Formula, Symmetry, System, Functional, Remark, Result
beta-Si3N4, P6_3/m, "vacancy-hydrogen pair (Vac(N)–H(i)), N site with Si coordination number 3 and average bond distance 1.73 Å, supercell moment 0 μB for charge +2, 1 μB for charge +1", r²SCAN, "one charge is never the lowest (negative U); such barriers missed their lab check, and real ones can be far lower", classical capture barrier from the configuration-coordinate curves (hole capture at charge +1) 0.00 eV; Marcus capture barrier (hole capture at charge +1) 0.02 eV
reaction HI* → H* + I* on Rh(111) precovered with 1.9 acac per nm², -, "1.57 nm² cell, acac: acetylacetonate", RPBE//rev-vdW-DF2, not checked against measurements, reaction energy (each species adsorbed separately) -1.80 eV
a Si dangling bond (backed by two Si and one Ge) near the interface of SiO2 on Si0.75Ge0.25(110) strained to Si, -, "0.8 Å into the Si0.75Ge0.25 from interface 2, total charge +1, reaction: Si-H + H on an anion → bare Si + H2", HSE, one path at one site in one model; the H2 is bound to the site; the reactants have a lower arrangement; this method missed its lab check, "energy of the initial state relative to the neutral dangling bond alone, H2 in the gas and a hole at the valence edge of Si0.75Ge0.25 -0.22 eV"
surface reaction MoF6_ads → MoF5_ads + F_ads on Mo(110) with 10.7 × 10¹⁴ cm⁻² of preadsorbed CO, -, lateral cell area: 1.12 nm², harmonic transition-state theory on r²SCAN+rVV10//rev-vdW-DF2, "the same calculation in rev-vdW-DF2 missed its lab check on clean surfaces' barriers; any barrier to entering the layer is left out; may be too fast, as any rise to the separated fragments isn't counted", "log10 of the reaction probability per collision from the gas (300 °C, if the layer doesn't block it) 0.0"